{"formula": "rhombohedral ScHfN2", "sg": "R-3m, #166", "xc": "GAM", "N(E) within ~0.2 eV of E_F [states/eV per atom]": 0.233, "mean Fermi velocity ⟨v_F⟩ [10⁵ m/s]": 8.309, "direction-averaged ω_p [eV]": 6.520, "bare in-plane plasma frequency ω_p,ab [eV]": 6.480, "Drude plasma energy ħω_p along the c axis [eV]": 6.599, "ρ × λ (directional average) [10⁻¹⁶ Ω m²]": 10.65}
{"formula": "tetragonal Sc2SbTe", "sg": "P4/mmm, #123", "xc": "WC", "N(E) within ~0.2 eV of E_F [states/eV per atom]": 0.507, "mean Fermi velocity ⟨v_F⟩ [10⁵ m/s]": 5.252}
{"formula": "monoclinic TiTa2VC2", "sg": "Pm, #6", "xc": "r2SCAN+SOC", "N(E) within ~0.2 eV of E_F [states/eV per atom]": 0.386}
{"formula": "trigonal Co2Al2Si", "sg": "P-3m1, #164", "case": "+2% uniaxial strain along [0001], other dimensions held", "xc": "PBEsol", "N(E) within ~0.2 eV of E_F [states/eV per atom]": 0.616, "E(ε) − E(0) [meV atom⁻¹]": 4.560, "longitudinal stress in uniaxial tension (+) or compression (−) [GPa]": 5.661}
{"formula": "tetragonal BaIr2P2", "sg": "I4/mmm, #139", "case": "on the lattice of BaIr2As2", "xc": "r2SCAN", "N(E) within ~0.2 eV of E_F [states/eV per atom]": 0.528, "direction-averaged ω_p [eV]": 4.127, "bare in-plane plasma frequency ω_p,ab [eV]": 4.244, "Drude plasma energy ħω_p along the c axis [eV]": 3.883, "ρ × λ (directional average) [10⁻¹⁶ Ω m²]": 15.85, "resistivity–mean free path product in the basal plane [10⁻¹⁶ Ω m²]": 15.26}
{"formula": "tetragonal RuSn2", "sg": "I4/mcm, #140", "case": "-1.6% biaxial strain in the (100) plane", "xc": "revTPSS", "N(E) within ~0.2 eV of E_F [states/eV per atom]": 0.653}
{"formula": "Ag4SnSb", "sg": "P4/mmm", "xc": "PBEsol", "N(E) within ~0.2 eV of E_F [states/eV per atom]": 0.332}
{"formula": "tetragonal Cu2VS4", "sg": "P-42m, #111", "xc": "optB88-vdW", "N(E) within ~0.2 eV of E_F [states/eV per atom]": 0.801, "isotropic shear modulus μ (Hill approximation) [GPa]": 12.10, "Young's modulus (Voigt–Reuss–Hill average) [GPa]": 31.80, "stiffness matrix element C11 [GPa]": 91.19, "stiffness matrix element C12 [GPa]": 14.01, "stiffness matrix element C13 [GPa]": 13.44}
{"formula": "rhombohedral CoNi2Ag", "sg": "R-3m, #166", "xc": "PBEsol", "N(E) within ~0.2 eV of E_F [states/eV per atom]": 1.205, "mean Fermi velocity ⟨v_F⟩ [10⁵ m/s]": 2.900, "spin polarization near the Fermi level [%]": -72.11, "highest spin moment of any atom [μB]": 1.780}
{"formula": "tetragonal LaNi2P2", "sg": "I4/mmm, #139", "case": "at 7.5 GPa", "xc": "r2SCAN", "N(E) within ~0.2 eV of E_F [states/eV per atom]": 0.348, "direction-averaged ω_p [eV]": 4.170, "bare in-plane plasma frequency ω_p,ab [eV]": 3.960, "Drude plasma energy ħω_p along the c axis [eV]": 4.562, "ρ × λ (directional average) [10⁻¹⁶ Ω m²]": 14.87, "resistivity–mean free path product in the basal plane [10⁻¹⁶ Ω m²]": 16.59}
{"formula": "tetragonal CaCrMnP2", "sg": "I-4m2, #119", "xc": "LDA", "N(E) within ~0.2 eV of E_F [states/eV per atom]": 0.786, "spin polarization near the Fermi level [%]": -3.30, "highest spin moment of any atom [μB]": 1.277}
{"formula": "YPd2AlGa2", "sg": "P-3m1", "case": "on the lattice of YPd2ZnGa2", "xc": "HSE06", "N(E) within ~0.2 eV of E_F [states/eV per atom]": 0.383}
{"formula": "orthorhombic ordered Ta0.5Nb1.5Ni", "sg": "Amm2, #38", "case": "-2.4% biaxial strain in the (100) plane", "xc": "vdW-DF2", "N(E) within ~0.2 eV of E_F [states/eV per atom]": 0.824}
{"formula": "orthorhombic Rh2Ni2Mg3In", "sg": "Fmmm, #69", "case": "+3% biaxial strain in the (100) plane, other dimensions held", "xc": "PBEsol", "N(E) within ~0.2 eV of E_F [states/eV per atom]": 0.281, "E(ε) − E(0) [meV atom⁻¹]": 21.11, "average in-plane stress (σ_xx + σ_yy)/2 (tensile > 0) [GPa]": 7.278}
{"formula": "tetragonal Pd2AuIn", "sg": "P4/mmm, #123", "xc": "PBEsol", "N(E) within ~0.2 eV of E_F [states/eV per atom]": 0.175, "mean Fermi velocity ⟨v_F⟩ [10⁵ m/s]": 6.170, "isotropic shear modulus μ (Hill approximation) [GPa]": 61.80, "Young's modulus (Voigt–Reuss–Hill average) [GPa]": 165.1, "stiffness matrix element C11 [GPa]": 227.7, "stiffness matrix element C12 [GPa]": 129.2}
{"formula": "Pt3Cd", "sg": "Pm-3m", "xc": "r2SCAN-L", "remark": "doubtful", "N(E) within ~0.2 eV of E_F [states/eV per atom]": 0.981, "mean Fermi velocity ⟨v_F⟩ [10⁵ m/s]": 3.977}
{"formula": "Zr2Ag3Ge", "sg": "Pmm2", "case": "on the lattice of Zr2Zn3Ge", "xc": "PBEsol", "N(E) within ~0.2 eV of E_F [states/eV per atom]": 0.591}
{"formula": "tetragonal ordered Sn0.25Ge0.75", "sg": "P-4m2, #115", "xc": "LDA", "N(E) within ~0.2 eV of E_F [states/eV per atom]": 0.058}
{"formula": "tetragonal ZrNi6Al", "sg": "P4/mmm, #123", "case": "at 16 GPa", "xc": "LDA", "N(E) within ~0.2 eV of E_F [states/eV per atom]": 0.650}
{"formula": "2H-tantalum(IV) sulfide", "case": "+1.5% biaxial strain in the (0001) plane", "xc": "LDA", "N(E) within ~0.2 eV of E_F [states/eV per atom]": 0.813, "E(ε) − E(0) [meV atom⁻¹]": 6.682, "average in-plane stress (σ_xx + σ_yy)/2 (tensile > 0) [GPa]": 4.043}
{"formula": "tetragonal BaZn2Sb", "sg": "P4mm, #99", "xc": "r2SCAN+D3(BJ)", "N(E) within ~0.2 eV of E_F [states/eV per atom]": 0.511, "mean Fermi velocity ⟨v_F⟩ [10⁵ m/s]": 4.102}
{"formula": "tetragonal LaTiPt2Zn", "sg": "I-4m2, #119", "case": "+2.25% biaxial strain in the (100) plane, other dimensions held", "xc": "r2SCAN+SOC", "N(E) within ~0.2 eV of E_F [states/eV per atom]": 0.993}
{"formula": "tetragonal LaRu2B2", "sg": "I4/mmm, #139", "xc": "WC", "N(E) within ~0.2 eV of E_F [states/eV per atom]": 0.512}
{"formula": "tetragonal Rh2PdAl", "sg": "P4/mmm, #123", "xc": "PBEsol+SOC", "N(E) within ~0.2 eV of E_F [states/eV per atom]": 0.781}
{"formula": "hexagonal Zr4O2SbS", "sg": "P-6m2, #187", "xc": "r2SCAN+SOC", "N(E) within ~0.2 eV of E_F [states/eV per atom]": 0.485}
{"formula": "hexagonal BaZnSi", "sg": "P-6m2, #187", "xc": "r2SCAN+D3(BJ)", "N(E) within ~0.2 eV of E_F [states/eV per atom]": 0.429, "mean Fermi velocity ⟨v_F⟩ [10⁵ m/s]": 1.981}
{"formula": "hexagonal V2NP", "sg": "P63/mmc, #194", "xc": "HISS+SOC", "N(E) within ~0.2 eV of E_F [states/eV per atom]": 0.349}
{"formula": "tetragonal MgCu2Ga", "sg": "P4/mmm, #123", "case": "+3.6% shear strain between [100] and [001]", "xc": "r2SCAN-L", "N(E) within ~0.2 eV of E_F [states/eV per atom]": 0.276, "mean Fermi velocity ⟨v_F⟩ [10⁵ m/s]": 10.61, "E(ε) − E(0) [meV atom⁻¹]": 3.597, "shear stress τ [GPa]": 2.148}
{"formula": "AgCdSn", "sg": "I4mm", "xc": "HSE06", "N(E) within ~0.2 eV of E_F [states/eV per atom]": 0.326, "stiffness matrix element C11 [GPa]": 60.92, "stiffness matrix element C12 [GPa]": 71.63, "stiffness matrix element C13 [GPa]": 45.51, "stiffness matrix element C33 [GPa]": 71.09, "stiffness matrix element C44 [GPa]": -13.77}
{"formula": "AlLa2Y", "sg": "P4/mmm", "case": "on the lattice of MgLa2Y", "xc": "optB88-vdW", "N(E) within ~0.2 eV of E_F [states/eV per atom]": 1.565, "mean Fermi velocity ⟨v_F⟩ [10⁵ m/s]": 2.538}
{"formula": "trigonal YScPd2Ga2", "sg": "P-3m1, #164", "xc": "LDA", "N(E) within ~0.2 eV of E_F [states/eV per atom]": 0.601}
{"formula": "tetragonal Pt3Zn", "sg": "P4/mmm, #123", "xc": "r2SCAN+rVV10", "N(E) within ~0.2 eV of E_F [states/eV per atom]": 0.863, "mean Fermi velocity ⟨v_F⟩ [10⁵ m/s]": 4.456}